Simulation summary

With r²SCAN, we obtain for CaPd(BO3)2 [R-3] (at 300 K) a lattice thermal conductivity within one 100 nm grain (a) of 11 W/(m K), a lattice thermal conductivity within one 100 nm grain (b) of 11 W/(m K) and a lattice thermal conductivity within one 100 nm grain (c) of 4.6 W/(m K).
With r²SCAN, we obtain for delafossite CuAlO2 [R-3m] a vibrational free energy (50 K) of 78 meV/atom, a vibrational free energy (100 K) of 77 meV/atom, a vibrational free energy (200 K) of 70 meV/atom, a vibrational free energy (298 K) of 56 meV/atom, a vibrational free energy (600 K) of -18 meV/atom and a vibrational free energy (1000 K) of -171 meV/atom.
Calculations on holes in BiAlAsO6 [P-31c] with r2SCAN + spin-orbit coupling (remark: The undoped crystal's own electrons and holes change the coefficient by 10 μV/K or more up to 10²¹ per cm³ at 300 K, up to 10²¹ at 600 K and up to 10²¹ at 900 K, and the second set's often at heavier doping and lower temperature too. Those values hang on the overlap, and on giving electrons and holes the same relaxation time. r2SCAN can close a real gap. HSE06 gives these bands no gap) yield a Seebeck coefficient at 300 K (doping 1e+18 per cm³) of 3 μV/K, a Seebeck coefficient at 300 K (doping 1e+19 per cm³) of 3 μV/K, a Seebeck coefficient at 300 K (doping 1e+20 per cm³) of 6 μV/K and a Seebeck coefficient at 300 K (doping 1e+21 per cm³) of 26 μV/K.
With r2SCAN+rVV10, we obtain for InSiTe3 [P-31m] (at 300 K) a median speed (heat carriers along the best direction) of 1.6 km/s and a median lifetime (heat carriers along the best direction) of 16 ps.
Calculations on SrCuScSe2S [Cmcm] (at 600 K) with r²SCAN yield a median speed (heat carriers along the best direction) of 1.9 km/s and a median lifetime (heat carriers along the best direction) of 3.2 ps.
Calculations on Sm2MnTiO6 [P21/c] with r2SCAN+U and HSE06 yield an electronic permittivity of 4.71, an ionic permittivity of 22.4, a refractive index of 2.17, a birefringence of 0.051, a reflectance below the gap of 0.136 and an electronic polarisability of 16.1 Å³ per formula unit.
With r2SCAN+U, we obtain for FeRuO4 [I41md] (at 300 K) a lattice thermal conductivity within one 100 nm grain (a) of 8.8 W/(m K), a lattice thermal conductivity within one 100 nm grain (b) of 8.8 W/(m K) and a lattice thermal conductivity within one 100 nm grain (c) of 9.8 W/(m K).
Calculations on BaAg2GeSe2S2 [C2] with r2SCAN+rVV10 yield an isochoric specific heat at 298 K of 0.291 J/(g K).